Simulation summary

At the r2SCAN meta-GGA level, Mn4IrSi3N8 (space group P-4, tetragonal) shows an atomic volume of 10.9 A^3/atom.
At the r2SCAN meta-GGA level, Ba2N (space group P-3m1, trigonal) shows a calculated density of 4.50 g cm⁻³, a cohesive energy of 3.54 eV/atom and a total DOS at the Fermi energy of 0.575 per eV per atom.
At the r²SCAN+rVV10 level, ScC3Bi4 (space group P3m1, trigonal) shows a calculated density of 7.87 g cm⁻³, a signed distance to the hull of all other phases (positive above) of 150 meV/atom, a cohesive energy of 4.76 eV/atom and a total DOS at the Fermi energy of 0.36 per eV per atom.
At the r²SCAN+rVV10 level, Zr2SnO6 (space group P-3m1, trigonal) shows an atomic volume of 10.9 A^3/atom.
At the r2SCAN meta-GGA level, Ga2Ge (space group P4/mmm, tetragonal) shows a calculated density of 6.14 g cm⁻³, a signed distance to the hull of all other phases (positive above) of 206 meV/atom, a cohesive energy of 2.98 eV/atom and a total DOS at the Fermi energy of 0.41 per eV per atom.
According to r2SCAN meta-GGA, Hf3CdB4 (space group R-3m, rhombohedral) has a bulk modulus of 172 GPa.
According to r2SCAN meta-GGA, MnPd2Pt2 (space group C2/m) has a bulk modulus of 196 GPa.
At the r²SCAN+U level, Al2RuVO6 (space group R32, rhombohedral) shows a net magnetization of 0.00 μB per atom.
According to r²SCANh, GaTiSbO6 (space group P42nm, tetragonal) has an atomic volume of 10.5 A^3/atom.
According to r2SCAN meta-GGA, the (130) surface of Hg2XeF6 (space group Cmce) (remark: perhaps lowered by a distortion) has a surface energy per unit area of 0.19 J m-2.
At the r²SCAN+rVV10 level, YMnTe3 (space group P4/nmm, tetragonal) shows an atomic volume of 28.6 A^3/atom.
At the r2SCAN meta-GGA level, Ta2S5 (space group C2/m) shows an atomic volume of 22.7 A^3/atom.
According to r2SCAN meta-GGA, Ba2Fe3PdGe4 (space group P42/mcm, tetragonal) has a bulk modulus of 51 GPa.
At the r2SCAN meta-GGA level, a (101)-oriented surface of perovskite CaSnO3 shows a surface energy per unit area of 1.44 J m-2.
At the r2SCAN meta-GGA level, IrCuSi2 (space group C2/c, monoclinic) shows a net magnetization of 0.00 μB per atom.
At the r²SCAN+U level, CoGa2O5 (space group Pnnm, orthorhombic) (remark: the magnetic order is undecided) shows a net magnetization of 0.12 μB per atom.